compound, case, theory, remark, "Eth (thermochemical, 0 K) [eV]"
gas-phase dissociative electron attachment e⁻ + Si(OH)2(OMe)2 → Si(OH)(OMe)2 + OH⁻, -, B2GP-PLYP-D3(BJ)//ωB97X-D3(BJ), not checked against measurements, 4.09
the gas-phase dissociative ionization e⁻ + SnOF2 → SnOF⁺ + F + 2 e⁻, -, CCSD(T)//ωB97X-D3(BJ), not checked against measurements; a ground state's spin is unsure, 13.80
reaction TaO₂F(g) + e⁻ → TaOF⁻(g) + O(g), -, B2GP-PLYP-D3(BJ)//ωB97X-D3(BJ), not checked against measurements, 5.28
gas-phase dissociative electron attachment e⁻ + nBu → nPr + CH2⁻, parent molecule: butyl radical, B2GP-PLYP-D3(BJ)//ωB97X-D3(BJ), not checked against measurements, 3.56
appearance of Cl⁺ from gaseous WOCl₃ under electron impact (co-products: WOCl₂ + 2 e⁻), -, PBE0-D3(BJ)//ωB97X-D3(BJ), not checked against measurements; a ground state's spin is unsure, 16.76
gas-phase ion-pair formation e⁻ + InH2(tBu) → InH(tBu)⁺ + H⁻ + e⁻, -, ωB97M-V//ωB97X-D3(BJ), not checked against measurements, 8.22
dissociative electron attachment to gas-phase VO(OH)₂ forming OH⁻ and VO(OH), -, B2GP-PLYP-D3(BJ)//ωB97X-D3(BJ), not checked against measurements, 3.14
gas-phase ion-pair formation e⁻ + TiF4(OMe2) → TiF4⁻ + Me2O⁺ + e⁻, -, B2GP-PLYP-D3(BJ)//ωB97X-D3(BJ), not checked against measurements, 8.87
gas-phase dissociative ionization e⁻ + AsMe2(SMe) → AsMe(SMe) + CH3⁺ + 2 e⁻, -, B2GP-PLYP-D3(BJ)//ωB97X-D3(BJ), not checked against measurements, 12.27
reaction SeF₃(g) + e⁻ → SeF₂⁻(g) + F(g), -, ωB97M-V//ωB97X-D3(BJ), not checked against measurements, 0.57
the gas-phase ion-pair formation e⁻ + GaCl2(SMe) → GaCl(SMe)⁺ + Cl⁻ + e⁻, -, ωB97M-V//ωB97X-D3(BJ), not checked against measurements, 8.01
gas-phase ion-pair formation e⁻ + AsH2(NMe2) → AsH2⁻ + NMe2⁺ + e⁻, -, ωB97M-V//ωB97X-D3(BJ), "not checked against measurements; a ground state's spin is unsure; the ion is taken intact, though it has a lower isomer", 9.88
gas-phase dissociative ionization e⁻ + FeCp → Fe⁺ + Cp + 2 e⁻, -, CCSD(T)//ωB97X-D3(BJ), not checked against measurements; a ground state's spin is unsure, 10.59
reaction CoF(NH₂)(g) + e⁻ → CoF(g) + NH₂⁺(g) + 2e⁻, -, PBE0-D3(BJ)//ωB97X-D3(BJ), not checked against measurements; a ground state's spin is unsure, 14.63
the gas-phase dissociative ionization e⁻ + SiMe3(SMe) → SiMe2(SMe) + CH3⁺ + 2 e⁻, -, ωB97M-V//ωB97X-D3(BJ), not checked against measurements, 13.67
gas-phase dissociative electron attachment e⁻ + BEt2Cl → BEt2⁻ + Cl, -, PBE0-D3(BJ)//ωB97X-D3(BJ), not checked against measurements, 5.18
the gas-phase dissociative electron attachment e⁻ + InBrI → InI + Br⁻, -, CCSD(T)//ωB97X-D3(BJ), not checked against measurements, -1.79
the gas-phase dissociative electron attachment e⁻ + BF(OH)2 → BF(OH) + OH⁻, -, ωB97M-V//ωB97X-D3(BJ), not checked against measurements, 4.68
the gas-phase dissociative ionization e⁻ + GeH2(SMe2) → GeH(SMe2)⁺ + H + 2 e⁻, -, CCSD(T)//ωB97X-D3(BJ), not checked against measurements, 9.25
reaction BH₂F(g) + e⁻ → BH₂⁻(g) + F(g), -, B2GP-PLYP-D3(BJ)//ωB97X-D3(BJ), not checked against measurements; a ground state's spin is unsure, 7.07
gas-phase dissociative electron attachment e⁻ + InMe3(NMe3) → InMe3⁻ + NMe3, -, B2GP-PLYP-D3(BJ)//ωB97X-D3(BJ), not checked against measurements, 0.69
gas-phase ion-pair formation e⁻ + SiEtCl → SiCl⁻ + C2H5⁺ + e⁻, -, r2SCAN-D4//ωB97X-D3(BJ), not checked against measurements, 9.60
gas-phase dissociative ionization e⁻ + BMe3(OH2) → BMe3⁺ + H2O + 2 e⁻, -, r2SCAN-D4//ωB97X-D3(BJ), not checked against measurements, 9.53
dissociative electron attachment to gas-phase Ir(OH)₃ producing Ir(OH)₂⁻ and OH, -, PBE0-D3(BJ)//ωB97X-D3(BJ), not checked against measurements, 1.40
the gas-phase dissociative ionization e⁻ + TiCl2(OtBu) → TiCl(OtBu) + Cl⁺ + 2 e⁻, -, r2SCAN-D4//ωB97X-D3(BJ), not checked against measurements, 17.94
gas-phase dissociative ionization e⁻ + Ti(NEtMe)3 → Ti(NEtMe)2⁺ (rearranged) + NEtMe + 2 e⁻, -, B2GP-PLYP-D3(BJ)//ωB97X-D3(BJ), not checked against measurements, 8.77
the gas-phase dissociative electron attachment e⁻ + Ir(PF3)2 → Ir(PF3)⁻ + PF3, -, PBE0-D3(BJ)//ωB97X-D3(BJ), not checked against measurements; a ground state's spin is unsure, 0.50
the gas-phase dissociative electron attachment e⁻ + TaClBr3 → TaBr3 + Cl⁻, -, CCSD(T)//ωB97X-D3(BJ), not checked against measurements; a ground state's spin is unsure, 0.91
gas-phase ion-pair formation e⁻ + CH2NH2 → CH2=NH⁺ + H⁻ + e⁻, parent molecule: aminomethyl radical, PBE0-D3(BJ)//ωB97X-D3(BJ), not checked against measurements, 10.86
appearance of Cl⁺ from gaseous Ga(GeH₃)Cl₂ under electron impact (co-products: Ga(GeH₃)Cl + 2 e⁻), -, r2SCAN-D4//ωB97X-D3(BJ), not checked against measurements, 17.24
formation of the CO⁺/MoBr⁻ ion pair in electron collisions with free MoBr(CO) molecules, -, PBE0-D3(BJ)//ωB97X-D3(BJ), not checked against measurements, 14.26
gas-phase dissociative electron attachment e⁻ + SnH3(OSiMe3) → SnH2(OSiMe3)⁻ + H, -, ωB97M-V//ωB97X-D3(BJ), not checked against measurements, 0.80